Computed values

Calculations on V_Si near the interface of SiO2 on the polar faces of 4H-SiC, model 3 (in 4H-SiC, 3.2 Å from interface 1 on the Si face (0001) facing SiO2, bonded to 4 C) with HSE (remark: one site in one model; shallow levels aren't counted; the defect moves or rebonds away from this site; a broken-symmetry spin state) yield a favoured charge state with the Fermi energy at the 4H-SiC VBM of 2 e and an equilibrium charge state at EF = EC in 4H-SiC of -3 e. Calculations on interstitial C near the interface of Al2O3 on 4H-SiC(0001) (3.1 Å into the amorphous Al2O3 from interface 1, the Si face, (0001), of 4H-SiC against Al2O3, bonded to 1 Al + 2 O at charge +2, bonded to 4 Al at charge -4) with TASK (remark: one site in one model; shallow levels aren't counted; includes a wider rearrangement of the stack; the defect moves or rebonds away from this site; its depth differs with its charge) yield a favoured charge state with the Fermi energy at the 4H-SiC VBM of 2 e and an equilibrium charge state at EF = EC in 4H-SiC of -4 e.